{"formula": "ReB2", "sg": "R-3m", "observed": "ReB2 (P63/mmc): density = 12.669 g/cm³ (X-ray)", "xc": "r²SCAN", "density [g/cm³]": 12.60, "cohesive energy [eV/atom]": 7.02, "states at Fermi level [per eV per atom]": 0.19}
{"formula": "Cr2Si", "sg": "No. 140", "case": "(312) face", "xc": "r²SCAN", "work function [eV]": 4.38}
{"formula": "Ni2GeTe", "sg": "No. 156", "xc": "r²SCAN", "bulk modulus [GPa]": 87}
{"formula": "Mn2Cu2Sn3", "sg": "No. 62", "xc": "r²SCAN", "formation energy [eV per atom]": 0.01}
{"formula": "Rh5Si4", "sg": "No. 11", "case": "(201) face", "xc": "r²SCAN", "surface energy [J/m²]": 1.85}
{"formula": "Sc2SnO", "sg": "No. 152", "xc": "r²SCAN", "volume [Å³ per atom]": 20.9}
{"formula": "magnetoplumbite-type SrAl12O19", "observed": "band gap = 7.6 eV (magnetoplumbite, approximate)", "xc": "an optimally tuned hybrid with spin-orbit coupling", "computed band gap [eV]": 8.19}
{"formula": "triclinic CuWO4", "sg": "No. 2", "case": "(010) face, on: cation", "xc": "r²SCAN", "adsorption energy of H2O on a metal or metalloid ion [eV]": -0.84, "adsorption energy of NH3 on a metal or metalloid ion [eV]": -1.20, "adsorption energy of H2O on a metal or metalloid ion less that of NH3 [eV]": 0.35}